{"formula": "Mg2 cluster adsorbed on monolayer WSe₂", "case": "lowest total energy among the structures sampled, no cluster-surface reaction", "xc": "HSE06+D3(BJ)//r2SCAN+rVV10", "remark": "the same calculation in r2SCAN+rVV10 missed its lab check", "E_bind per atom, free-atom reference (positive = stable) [eV]": 0.57}
{"formula": "wurtzite GaN(0001) film sandwiched between Nb-terminated NbN(111) electrodes under short-circuit conditions", "case": "8 cation planes thick, rock-salt NbN strained to fit the film, single domain, planes counted from the interface that the polarization points away from", "xc": "r2SCAN+rVV10", "remark": "not checked against measurements; an interface reacted", "average cation charge from Bader analysis in cation layer 7 [e]": 1.35, "average cation charge from Bader analysis in cation layer 8 [e]": 0.27}